Computed values

We ran r²SCAN on Re substituting for Os in CsK2OsO4 in I-4m2 (1 in 4) (remark: doubtful: two programs disagree under PBEsol) and found that its density of states within about 0.4 eV of the Fermi level is 0.265 states/eV per atom, its spin polarisation near the Fermi level is 98.63 % and its net spin moment of the cell is 3 μB.
We ran vdW-DF3-opt2 on Pd2In3 in P-3m1 and found that its density of states within about 0.4 eV of the Fermi level is 0.294 states/eV per atom.
When Hg substituting for Cu in LaCuO3 in R-3c (1 in 8) is calculated with HSE06 (remark: doubtful: the cells may differ in a second way, such as a distortion that only some of them made, so their differences needn't come from the stated change), the density of states within about 0.4 eV of the Fermi level is 0.123 states/eV per atom.
When HfTaS2Se2 in P3m1 is calculated with optB88-vdW, the density of states within about 0.4 eV of the Fermi level is 0.357 states/eV per atom.
When a neutral Pt vacancy (site 2 of 2) in Ti2MnPt2CuAl2 in P-4m2 (32-atom cell) is calculated with GGA-PBEsol, the density of states within about 0.4 eV of the Fermi level is 0.512 states/eV per atom.
When a neutral S vacancy (next to 2 Sn and 1 V) in VSnS4 in P2/c (24-atom cell) is calculated with rVV10 (remark: doubtful: this method may have relaxed the cell to another structure than the given one), the density of states within about 0.4 eV of the Fermi level is 0.400 states/eV per atom, the spin polarisation near the Fermi level is 21.84 %, the net spin moment of the cell is 1.959 μB and the largest spin moment on one atom is 1.179 μB.
We ran GGA-PBEsol on Bi substituting for Pt in L12 CrPt3 in Pm-3m (1 in 24) and found that its density of states within about 0.4 eV of the Fermi level is 1.006 states/eV per atom, its spin polarisation near the Fermi level is 65.28 % and its largest spin moment on one atom is 2.909 μB.
When a substitutional Al impurity at the Si site (next to 6 Ni and 2 Si) in Ni₄GeSi₃ in Cmc2₁, No. 36 (Al doping level: 8.33%) is calculated with LDA, the density of states within about 0.4 eV of the Fermi level is 0.279 states/eV per atom.